First-principles data

Ba2InSe4 [P-1] / r2SCAN+rVV10 / average QTAIM charge of Ba: 1.47 e / average QTAIM charge of In: 1.10 e / average QTAIM charge of Se: -1.01 e
monoclinic Ti4CN [P2_1/c, monoclinic] / r2SCAN meta-GGA / average QTAIM charge of Ti: 1.11 e / average QTAIM charge of C: -2.42 e / average QTAIM charge of N: -2.04 e
LaPd2PtSi [P4mm] / r2SCAN meta-GGA / average QTAIM charge of La: 1.70 e / average QTAIM charge of Pd: -0.63 e / average QTAIM charge of Pt: -1.34 e / average QTAIM charge of Si: 0.91 e
hexagonal Sr2Ge [P6_3/mmc, hexagonal] / r2SCAN meta-GGA / average QTAIM charge of Sr: 1.23 e / average QTAIM charge of Ge: -2.46 e